r2SCAN run on iron oxide Fe₇O₈ (R3m) finished: formation energy per atom = -1.36 eV/atom
r²SCAN+rVV10 run on HfSBr (R3m) finished: formation energy per atom = -1.53 eV/atom
r2SCAN run on sodium niobium nitride NaNbN₂ (R-3m), NSP calculation finished: formation energy per atom = -0.97 eV/atom
r²SCAN+rVV10 run on beryllium tin ruthenium fluoride BeSn₃RuF₄ (P-43m) finished: formation energy per atom = -1.86 eV/atom
r2SCAN run on magnesium beryllium nitride Mg₂BeN₂ (I4/mmm) finished: formation energy per atom = -0.97 eV/atom
r²SCAN+rVV10 run on hafnium tantalum antimonide HfTa₂Sb (P4₂/mmc) finished: formation energy per atom = -0.18 eV/atom
r2SCAN run on intermetallic ThMgNi₄ (F-43m) finished: formation energy per atom = -0.35 eV/atom
r2SCAN run on Ti₂GeSi₃ (C2) finished: formation energy per atom = -0.47 eV/atom
r2SCAN run on yttrium zinc germanide Y₂ZnGe₃ (P6/mmm) finished: formation energy per atom = -0.63 eV/atom
r2SCAN run on silver gold tin phosphide Ag₂AuSn₅P₆ (I-42m) finished: formation energy per atom = -0.04 eV/atom
r²SCAN+rVV10 run on intermetallic AuBi₂ (P-3m1) finished: formation energy per atom = 0.01 eV/atom
PBEsol run on calcium cobalt silicide CaCo₂Si₂ (I4/mmm) finished: formation energy per atom = -0.68 eV/atom
r2SCAN run on calcium ruthenium oxide Ca₂Ru₂O₇ (P2₁) finished: formation energy per atom = -1.97 eV/atom
r2SCAN run on cesium gallium oxide Cs₆GaO₃ (Immm) finished: formation energy per atom = -1.12 eV/atom
r²SCAN+rVV10 run on yttrium tin telluride Y₂Sn₃Te₆ (C2/m) finished: formation energy per atom = -0.88 eV/atom
r2SCAN run on NbVTe₂Cl₆O₂F₈ (Pm) finished: formation energy per atom = -2.06 eV/atom